Within HSE06, Br3CaTl (Cmcm, #63) is found to have a theoretical least direct gap of 4.69 eV. Within r2SCAN, the (0001) surface of La4O9Sr3 (R3, #146) (remark: may be polar) is found to have a surface energy of 0.83 J/m2. Within r2SCAN, Al4CaNi (Pmma, #51) is found to have a density of 3.28 g/cm³, a cohesive energy of 3.97 eV/atom and a states at Fermi level of 0.215 per eV per atom. SrPdAl6 (P4/mmm) was studied in r2SCAN, where its bulk modulus equals 78 GPa.